A-lanthanum oxide, zinc in an interstitial position (Zn_i), at the chemical-potential limit giving the lowest formation energy, Δμ(Zn) = 0 eV (elemental reference)
functional: r2SCAN with HSE06 band edges
remark: a lower state may be missing; not checked against measurements
formation energy with Fermi level in mid gap: 2.33 eV

gas-phase SOBr fragmenting into SBr and atomic oxygen
functional: r2SCAN-D4//ωB97X-D3(BJ)
remark: not checked against measurements
bond dissociation energy at 0 K: 4.92 eV

ZrO2/SiO2 on a (001)-oriented silicon substrate, O atom (bonded to 2 Si at 1.64 Å with an angle of 164°; 2.4 Å into the amorphous SiO2 from the Si/SiO2 interface at the channel's upper face) in a stack
functional: PBEsol ΔSCF on HSE06 geometries
remark: atoms' shifts narrowly missed their lab check; one small model of the interface
core-level O 1s binding-energy shift (relative to the mean line inside the amorphous SiO2 on the channel's upper face): 0.11 eV
initial-state part of the O 1s shift (relative to the mean line inside the amorphous SiO2 on the channel's upper face): 0.22 eV
final-state (screening) part of the O 1s shift (relative to the mean line inside the amorphous SiO2 on the channel's upper face): -0.11 eV

bare amorphous InGaZnO4, surface Ga atom (bonded to 3 O, and to Cl of the adsorbate; 1.1 Å below the adsorbate-free surface's top heavy atom) beside reacted Si2Cl6 (split into Cl5Si2 (on O and Zn) and Cl (on Ga)), coverage 0.86 per nm²
functional: r2SCAN ΔSCF on r2SCAN+rVV10 geometries
remark: its lab check passed, but had no case like this; one small patch, and a learned potential made the glass; other products may be lower
core-level Ga 2p3/2 binding-energy shift (relative to the substrate's own line): 0.71 eV
initial-state part of the Ga 2p3/2 shift (relative to the substrate's own line): 0.44 eV
final-state (screening) part of the Ga 2p3/2 shift (relative to the substrate's own line): 0.27 eV

InSb [F-43m], Zr on In's site at the intrinsic stacking fault on (111), charge +1, relative to its site in the bulk on the polar fault's lower-energy side
functional: HSE06 on r2SCAN geometries (VASP)
remark: not checked against measurements; uncertain by about 0.005 eV from the potential step across the fault
site energy (0.5 Å from the fault's middle towards the cation face, in hexagonal stacking): -0.102 eV
site energy (3.3 Å from the fault's middle towards the anion face, in hexagonal stacking): -0.070 eV

orthorhombic (Pca2_1) Hf0.5Zr0.5O2(001) ferroelectric capacitor with Mo(110) electrodes at zero bias, 8 cation planes thick, ordered alloy, bcc Mo strained to fit the film, abrupt single-domain model, polarization counted from cubic fluorite, with 1/2 F added for each outermost cation at its top interface, polarized toward the top interface, planes counted from the interface that the polarization points away from
functional: r2SCAN+rVV10
remark: not checked against measurements
density of states at the Fermi level in cation plane 7: 0.0052 per eV per cation
density of states at the Fermi level in cation plane 8: 0.13 per eV per cation

heavily doped InAs (F-43m) with 1.56% substitution of In by Ge ([Ge] = 2.8×10²⁰ cm⁻³), periodic impurity array (q = 0), undoped r2SCAN+rVV10 latt. params., w/o SOC
functional: LAK on r2SCAN geometries
remark: the same calculation in HSE06 missed its lab check
rise of the absorption edge (undoped host with as many electrons in rigid bands): 1.153 eV
optical effective mass (undoped host with as many electrons in rigid bands): 0.242 m_e
unscreened plasma energy (undoped host with as many electrons in rigid bands): 1.26 eV

gaseous NHF2, name: difluoroamine
functional: ωB97X-D3(BJ)
harmonic wavenumber (mode 1 of 6 in ascending order): 525 cm-1
harmonic wavenumber (mode 2 of 6 in ascending order): 962 cm-1
harmonic wavenumber (mode 3 of 6 in ascending order): 1053 cm-1
harmonic wavenumber (mode 4 of 6 in ascending order): 1346 cm-1
harmonic wavenumber (mode 5 of 6 in ascending order): 1489 cm-1
harmonic wavenumber (mode 6 of 6 in ascending order): 3402 cm-1

fcc Rh bicrystal boundary of asymmetric tilt type, 56.4° about [111], plane pair (-5 9 -4)/(-18 7 11)
functional: PBEsol + Landauer transport
remark: the same calculation in r2SCAN missed its lab check; may depend on the cell's size; a form of nearly equal energy has another resistance; may not be converged
specific resistance: 0.422 fΩ m²
mean electron reflection probability (incident from the (-5 9 -4) grain): 49.1 %
mean electron reflection probability (incident from the (-18 7 11) grain): 49.5 %
Landauer conductance per area: 1.168 ×10¹⁵ S/m²

the first intermediate in the aqueous cleavage of the Si-N bond of Si(NH2)2F-NHSiH3 (a cluster model of silicon nitride) by HF with acetic acid, 3 further explicit waters, etchant at 1 mol/L, its parts already together, associative path; at this point: adduct
functional: ωB97M-V/SMD//B3LYP-D4
Si-N Wiberg bond order (bond to the leaving group): 0.77
intrinsic atomic orbital charge on the central Si: 1.86 e
intrinsic atomic orbital charge on the leaving N: -1.19 e

pristine ruthenium (0001) substrate, surface Ru atom (bonded to 9 Ru, and to C of the adsorbate; level with the adsorbate-free surface's top heavy atom) beside intact adsorbed 3-hexyne, surface concentration Γ = 0.99 nm⁻²
functional: r2SCAN ΔSCF on r2SCAN+rVV10 geometries
remark: its lab check passed, but had no case like this
core-level Ru 3d5/2 binding energy (from the Fermi level, calibrated to one measured line): 279.76 eV
core-level Ru 3d5/2 binding-energy shift (relative to the substrate's own line): -0.23 eV
initial-state part of the Ru 3d5/2 shift (relative to the substrate's own line): -0.16 eV
final-state (screening) part of the Ru 3d5/2 shift (relative to the substrate's own line): -0.07 eV

aqueous [MoO2(C4H5O6)(OH)(H2O)], octahedral, singlet, ligand bound by 1 alcohol OH and 1 carboxyl O, protonated at alcohol O, carboxyl O and coordinated alcohol O; ligand, in any protonation state: L-tartrate
functional: ωB97M-V/SMD//B3LYP-D4 with 12 explicit outer waters
total intrinsic atomic orbital charge on the outer waters: 0.22 e